Task: estimate the r2SCAN+rVV10 result for one H2O molecule in densified SiO2 glass (remark: not checked against measurements; the glass is a bond-switching model; in some cells a lower path may be missing).
Answer: barrier to permeation (highest point of the easiest path through the glass, relative to the free gas, median over 5 cells) 0.66 eV, barrier to permeation with zero-point energy (highest point of the easiest path through the glass, relative to the free gas, median over 5 cells) 0.76 eV, barrier to diffusion (highest point of the easiest path through the glass, relative to the lowest site, median over 5 cells) 1.15 eV and barrier to diffusion with zero-point energy (highest point of the easiest path through the glass, relative to the lowest site, median over 5 cells) 1.18 eV

Q: What does ωB97M-V//ωB97X-D3(BJ) give for the gas-phase dissociative ionization e⁻ + OtBu → tBu + O⁺ + 2 e⁻ (parent molecule: tert-butoxyl radical) (remark: not checked against measurements; unsure, as CCSD(T) disagrees)?
A: The thermochemical threshold energy at 0 K is 17.76 eV.

Task: estimate the r2SCAN on HSE06 geometries result for the (C_O–H_i) defect complex in monoclinic HfO2 (P21/c) (charge 0, spin 1/2, on the O site with 3 Hf at a mean 2.08 Å, about C1 symmetry, nucleus: O with 4 Hf at 2.16 to 2.28 Å, 2.88 Å from the atom with the most spin) (remark: this charge is never the stable one; the sign means little, as η is near 1).
Answer: quadrupole coupling eQVzz/h of ¹⁷O -0.78 MHz

Q: What does r2SCAN+rVV10 give for the reaction Si-CH3 + CH3OH → Si-OCH3 + CH4 of one molecule with one Si-CH3 bond in organosilicate glass (SiCOH) with CH3/Si = 2/3 (Si27C18O45H54 model) (for a single bond of 1.83 Å chosen as representative, the attacked Si having 3 O and 1 C nearest neighbours and the leaving C having 3 H and 1 Si at 108°, 111° and 113° to the bond, molecule adjacent prior to reaction) (remark: the glass is a bond-switching model)?
A: The Bader charge of the attacked Si is 3.15 e, the Bader charge of the leaving C is -0.74 e, the Bader charge of the molecule's O is -1.16 e and the Bader charge of the transferred H is 0.59 e.

Task: estimate the RPBE + a wind-force scattering model result for a single Si self-diffusion hop by the vacancy mechanism in W5Si3 (tungsten silicide) (I4/mcm) (Si(4a) → Si(8h) jump, distance 3.79 Å, fractional displacement (0.33, -0.17, -0.25)) (remark: the same calculation in r2SCAN missed its lab check; its sign is often wrong in transition metals).
Answer: electron-wind coefficient K, the wind's effective charge times the resistivity (negative if pushed along the electron flow) (current along the jump) 97 μΩ cm

Task: estimate the rev-vdW-DF2//r2SCAN+rVV10 result for the reaction [C2H3O2]* + Hf(MeCp)2Me(OMe) → Me* + [C2H3O2]Hf(MeCp)2(OMe)* (Hf(MeCp)2Me(OMe) = methoxo(methyl)bis(methylcyclopentadienyl)hafnium) at a full inhibitor layer of acetic acid (bound by AcOH → C2H3O2* + ½ H2; 6.7 per nm²) on clean (111) surface of copper (in-plane cell area 1.48 nm²) (remark: not checked against measurements; a product has no bond to the surface, and might desorb).
Answer: reaction energy (from the separated reactants to the adsorbed products) -0.84 eV

Task: estimate the DD-r2SCAN result for a C_i center in α-Al2O3 (net magnetization 1 μB (q = +3), 0 μB (q = +2)) (remark: the same atoms are lower as another defect; such values missed their lab check).
Answer: relaxation energy (charge +3, from the geometry of charge +2) 2.65 eV, Huang Rhys factor (charge +3, from the geometry of charge +2) 56, effective phonon energy (charge +3, along the +3/+2 configuration coordinate) 43 meV, relaxation energy (charge +2, from the geometry of charge +3) 2.94 eV, Huang Rhys factor (charge +2, from the geometry of charge +3) 49 and effective phonon energy (charge +2, along the +3/+2 configuration coordinate) 56 meV

Q: What does DFT (LDA) give for rutile TiO2 with 1 Al for Ti and 1 interstitial H in 8 formula units (lowest arrangement found, (101) film clamped to the lattice of MoO2, space group P1, the ideal rutile cell's axes) (remark: the same calculation in PBEsol on the r2SCAN+rVV10 structure missed its lab check; for one orientation of the dopants)?
A: The optical permittivity along a is 5.89, the optical permittivity along b is 5.99 and the optical permittivity along c is 7.34.

Q: What does LDA on PBEsol geometries give for randomly located hydrogen interstitial defects (H_i) in Co (P63/mmc) (3.1 defects per 100 lattice sites, initialized ferromagnetically)?
A: The density of states at the Fermi level is 0.84 states/(eV atom).

Task: estimate the RPBE on rescaled rev-vdW-DF2 geometries result for P in place of one Ta atom 0.8 Å below the Si-terminated TaSi2(10-12) surface (P relaxes off the site) (remark: the same calculation in rev-vdW-DF2 missed its lab check on pure metals; reference state: metastable, as a structure with a displaced host atom lies lower).
Answer: segregation energy (from the like site 4.2 Å deep, negative if this site is favored) -2.08 eV

Q: What does DFT-HSE06 give for H_i in amorphous InGaZnO4 (168-atom cell, configuration 5, Fermi energy at the conduction band edge, ½H2 reference) (remark: a learned potential made the glass; the activation energy is too high, to judge by measurements)?
A: The lowest formation energy plus long-range migration barrier (charge +1) is 0.33 eV.

Q: What does r2SCAN+rVV10 give for the removal of one surface atom as GeBr2(g) on HBr-covered Ge(100), 1.6 molecules/nm² adsorbed on the clean p(2×2) buckled-dimer reconstruction (1.28 nm² slab cell) (remark: not checked against measurements; an upper bound)?
A: The removal energy (at the easiest site found, with any ligands taken from the surface) is 4.01 eV.

Q: What does B2GP-PLYP-D3(BJ)//ωB97X-D3(BJ) give for the gas-phase dissociative ionization e⁻ + ZnCl2(OMe2) → ZnCl2 + Me2O⁺ + 2 e⁻ (remark: not checked against measurements)?
A: The thermochemical threshold energy at 0 K is 10.60 eV.

Task: estimate the harmonic transition-state theory on RPBE//rev-vdW-DF2 result for Mo(CO)5(ads) → Mo(CO)4(ads) + CO(ads) on Mo(111).
Answer: log10 of the forward rate constant in s⁻¹ (200 °C) 13.0, log10 of the forward rate constant in s⁻¹ (300 °C) 13.1, log10 of the forward rate constant in s⁻¹ (400 °C) 13.1 and log10 of the backward rate constant in s⁻¹ (300 °C, per site at unit coverages) 2.6

Q: What does r2SCAN + Kubo-Greenwood on PBEsol geometries give for randomly placed interstitial H atoms in NiAl (Pm-3m) (2.8 per 100 lattice sites, atoms at rest, averaged over directions) (remark: not checked against measurements)?
A: The residual resistivity is 4.4 μΩ cm and the residual resistivity per defect concentration is 1.6 μΩ cm per % of sites.

Q: What does DFT-r2SCAN give for an O atom (bonded to 1 Ga and 3 Zn; 2.89 Å from the defect) at an O vacancy holding one H (charge +1; as H on metal; the missing O was bonded to 3 Ga; nearest metals Ga at 1.7 Å, Ga at 2.0 Å, Ga at 2.7 Å, Zn at 3.2 Å and Zn at 3.2 Å) in non-crystalline Ga-Zn oxide of metal composition Ga:Zn = 1:1 (remark: not checked against measurements; a learned potential made the glass; without the cell's charged background, about 0.2 eV higher per unit of positive charge; with the core hole its sign may differ)?
A: The initial-state O 1s binding-energy shift (relative to its element's mean in the defect-free film) is 0.49 eV and the initial-state O 1s binding-energy shift (relative to the same atom without the defect) is 0.10 eV.

Task: estimate the RPBE//r2SCAN+rVV10 result for the etch step (*Si)2(*SiF)GeF → the surface without it + GeF2(g) (GeF2 leaving, with its neighbour's F) on 2×1-reconstructed Si0.5Ge0.5(100) surface, one F per dimer atom (four-coordinate germanium site, initial bond distances 1.74 Å to fluorine and 2.40, 2.41 and 2.46 Å to silicon, 1.22 nm² cell) (remark: r2SCAN+rVV10 missed its lab check on desorption; for the first to leave a perfect terrace; one random arrangement of the alloy; other bonds change too).
Answer: reaction energy (to the separated products) 2.82 eV

Task: estimate the r2SCAN-D4//ωB97X-D3(BJ) result for the gas-phase dissociative electron attachment e⁻ + PtOCl → PtCl + O⁻ (remark: not checked against measurements; a ground state's spin is unsure).
Answer: thermochemical threshold energy at 0 K 3.26 eV

Q: What does ωB97M-V//ωB97X-D3(BJ) give for the gas-phase dissociation ZnH(OSiMe3)⁻ → ZnH + OSiMe3⁻ (remark: not checked against measurements)?
A: The dissociation energy at 0 K is 1.69 eV.

Task: estimate the DFT-r2SCAN result for a W_Mo center in α-MoSi2 (I4/mmm) (remark: not checked against measurements).
Answer: lowest principal value of the elastic dipole (positive if it expands the crystal) -0.1 eV, middle principal value of the elastic dipole (positive if it expands the crystal) 0.4 eV and highest principal value of the elastic dipole (positive if it expands the crystal) 0.4 eV

Task: estimate the ωB97M-V//ωB97X-D3(BJ) result for bond cleavage in gaseous InI2⁻ yielding InI⁻ and a neutral I atom (remark: not checked against measurements).
Answer: dissociation energy at 0 K 3.54 eV

Task: estimate the optB88-vdW//rev-vdW-DF2 result for RuO4* on CO-precovered Ru(0001), 5.9 CO nm⁻² (slab cell with a surface area of 1.02 nm²) (remark: the same calculation in rev-vdW-DF2 missed its lab check on clean surfaces; a pose with a barely broken bond is lower; an adsorbed state may be short-lived; it may split as it lands).
Answer: adsorption energy (negative if bound) -2.88 eV

Task: estimate the ωB97X-D3(BJ) result for gaseous BBr3(PMe3) (name: tribromo(trimethylphosphine)boron).
Answer: Hirshfeld charge on the B atom -0.04 e, Hirshfeld charge on each Br atom -0.14 e and Hirshfeld charge on the trimethylphosphine ligand 0.47 e

Q: What does r2SCAN+rVV10//rev-vdW-DF2 give for the reaction W((CH3)3CN)2(N(CH3)2)* → W((CH3)3CN)2* + N(CH3)2* on W(110) (remark: this method puts whole depositions too far uphill)?
A: The reaction energy (each species adsorbed separately) is -0.40 eV.